Compound  Method  Remark  Result
Sb_Mo defect in a free-standing 2H-MoSe2 monolayer  r2SCAN+rVV10  a lower bound, as the guest's own compounds aren't counted; not checked against measurements  ΔHf(q = 0), Mo-rich, Sb referenced to its elemental solid 4.79 eV; ΔHf(q = 0), Se-rich, Sb referenced to its elemental solid 2.74 eV
Cl on S's site beside a vacancy of S across the layer in free-standing monolayer 2H-WS2  rev-vdW-DF2  not checked against measurements  E_f (q = 0) relative to Cl2 gas and α-S 3.91 eV
Ge on W's site in free-standing monolayer 2H-WSe2  HSE06 hybrid DFT  not checked against measurements  formation energy when neutral (from diamond-structure Ge and bcc W) 4.61 eV
divacancy formed by removing two neighbouring S atoms from the same plane of a free-standing 2H-MoS2 monolayer  rev-vdW-DF2  not checked against measurements  formation enthalpy of the neutral defect relative to α-S 5.62 eV; E_form of the neutral defect, Mo-rich 2.94 eV; E_form of the neutral defect, S-rich 5.62 eV
As on Te's site in free-standing monolayer 2H-MoTe2  r2SCAN+rVV10  not checked against measurements  neutral-defect formation energy with μ_As and μ_Te from solid As and solid Te 0.92 eV